With r2SCAN, we obtain for Sr2ZnI6 (P-1) a heat of formation of -1.53 eV/atom.
Calculations on BaYCuTe3 (Cmcm) with r2SCAN+rVV10 yield a theoretical density of 6.03 g/cm^3, an energy above the convex hull of competing phases of -34 meV atom⁻¹ and an E_coh of 4.52 eV/atom.
With r2SCAN, we obtain for Rh2PdSi3 (Pnma) an energy above the convex hull of competing phases of -4 meV atom⁻¹, an E_coh of 5.59 eV/atom and a total DOS at the Fermi energy of 0.17 per eV per atom.
With r2SCAN+U, we obtain for SrBiCoSbO6 (Ama2) a heat of formation of -1.80 eV/atom.